Simulation summary

Formula & Case & Theory & Remark & Result \\
\hline
HF$_2$⁻-mediated Ti–O bond cleavage in the TiF$_3$-OSi(OH)$_3$ cluster model of titanium silicate in aqueous solution & microsolvated by 3 extra waters, 1 mol/L etchant, metal binds the entering ligand first & PBE0-D3(BJ)/SMD//B3LYP-D4 & this method missed its lab check; the metal has fewer neighbors than in many solids, so may react far more easily than its film; the metal may hold too few waters; ωB97M-V's barriers on metals are below measured ones; forms with a further bridge, which can be much lower, were left out & maximum Gibbs energy rise from the reactants or any minimum to a later transition state at 25 °C 32.4 kJ mol⁻¹; log10 of the per-bond transition state theory rate in s⁻¹ at 25 °C in 1 M etchant 7.1 \\
aqueous cleavage of the Si-Ge bond of SiH2-Ge on an edge of a ten-atom cage cut from silicon and capped with H, as on a (100) face, with Si elsewhere (a cluster model of SiGe) by water & competing associative path, not the lowest found, 3 extra explicit waters, pure water & r2SCAN-D4/SMD//B3LYP-D4 & this method missed its lab check; rough, as a constrained structure stands in for a saddle; a structure keeps a stray imaginary mode; ωB97M-V's barriers for Ge and SiGe are far above those from measured etch rates & maximum Gibbs energy rise from the reactants or any minimum to a later transition state at 25 °C 105.5 kJ mol⁻¹ \\